First-principles data

| Formula | Space group | Case | Functional | Remark | Result |
|---|---|---|---|---|---|
| δ-MoN | P63mc | - | DFT-r2SCAN | - | total magnetic moment per atom 0.0 Bohr magnetons per atom |
| TaTi₃P₄ | P3m1 | - | DFT-r2SCAN | - | formation enthalpy -1.2 eV/atom |
| VSiSb | P4/nmm | - | DFT-PBE | - | bulk modulus 128 GPa |
| CoCsO₂ | I4̄2d | - | r²SCAN+U+rVV10 | - | ρ_calc 5.31 g/cm^3; formation energy with respect to competing phases 16 meV/atom |
| NbNaSe₂ | P6̄m2 | - | r²SCAN+rVV10 | - | formation enthalpy -1.2 eV/atom |
| GaZrTe | P4/nmm | - | DFT-r2SCAN | - | average volume per atom 22 Å^3/atom |
| TcMnO₃ | R3c | double counting: following, kelvin: 600 | PBEsol+DMFT at 600 K | - | magnetic-ion contribution to the states at the poorer edge of that gap 69 % |
| NpCrBa₂O₆ | P4/mbm | - | DFT-r2SCAN | - | average volume per atom 14 Å^3/atom |
| SrMn2O4 | P-1 | - | r²SCAN+U+rVV10 | - | maximum local magnetic moment 3.34 μB; μ_0M_s 0.00 T; energy gain of the FM state over the most stable alternative spin configuration -52 meV per magnetic atom |
| GaKCs₂F₆ | Fm3̄m | - | DFT-HSE06 | - | calculated band gap 8.5 eV |
| MnAgNaCl₄ | P2/m | - | r²SCAN+U+rVV10 | the magnetic order is undecided | maximum local magnetic moment 4.51 μB; μ_0M_s 0.00 T; energy gain of the FM state over the most stable alternative spin configuration 0.0 meV per magnetic atom |
| InTl₃RbF₇ | P1 | - | DFT-HSE06 | - | calculated direct band gap 5.04 eV; ρ_calc 6.22 g/cm^3; formation energy with respect to competing phases 9 meV/atom |
| Cu₂LaRbO₄ | P4/mmm | - | DFT-r2SCAN | - | maximum local magnetic moment 0.46 μB; μ_0M_s 0.00 T; energy gain of the FM state over the most stable alternative spin configuration -33 meV per magnetic atom |
| FePtO₄H | P2₁ | - | r²SCAN+U | - | formation enthalpy -1.1 eV/atom |
| B₂O₃ | Cm | - | r²SCAN+rVV10 | - | total magnetic moment per atom 0.0 Bohr magnetons per atom |
| Be₂Ni₄VTi | P4/mmm | - | DFT-r2SCAN | - | ρ_calc 6.92 g/cm^3; E_coh per atom 4.82 eV/atom; density of states at the Fermi level 0.44 per eV per atom |
| AuLiSe₄ | P2₁/m | - | r²SCAN+rVV10 | - | total magnetic moment per atom 0.0 Bohr magnetons per atom |
| Co7Ge | P-6m2 | - | DFT-r2SCAN | - | formation enthalpy 0.0 eV/atom |
| HoNaS₂ | R3̄m | - | DFT-r2SCAN | - | formation enthalpy -2.2 eV/atom |
| K₃Ca₂Cm₃S₈ | R3̄m | - | DFT-r2SCAN | - | ρ_calc 4.78 g/cm^3; formation energy with respect to competing phases 31 meV/atom; E_coh per atom 4.75 eV/atom |
| LaSeI | Pnma | - | DFT-PBE | - | formation enthalpy -1.8 eV/atom |
| LuTaRu6B | F-43m | - | DFT-r2SCAN | - | average volume per atom 14 Å^3/atom |
| SnPbTe₂ | Pmc2₁ | - | r²SCAN+rVV10 | - | total magnetic moment per atom 0.0 Bohr magnetons per atom |
| CrVO3 | R32 | - | r²SCAN+U | - | calculated band gap 0.5 eV |